Computed values

We ran r2SCAN on tetragonal BaPbZn2F8 in I-4 and found that its mean electron effective mass is 0.81 m_e.
When MgCr2O2(PO4)2 in P1 is calculated with r²SCAN+U, the mean electron effective mass is 0.65 m_e.
When HoInSe2 in R-3m is calculated with r²SCAN+rVV10, the mean electron effective mass is 0.72 m_e.
We ran r2SCAN on hexagonal Ca4Zn3F14 in P-62m and found that its mean electron effective mass is 0.59 m_e.
When tetragonal Sr2ZnSi2O7 in P-42_1m is calculated with r2SCAN, the mean electron effective mass is 0.46 m_e.
We ran r²SCAN+rVV10 on C11H16O5 in P-1 and found that its mean electron effective mass is 5.40 m_e.
When rhombohedral K5H4Br in R-3m is calculated with r²SCAN+rVV10, the mean electron effective mass is 0.66 m_e.
When hexagonal AuVSe2 in P6_3/mmc is calculated with r2SCAN, the mean electron effective mass is 1.00 m_e.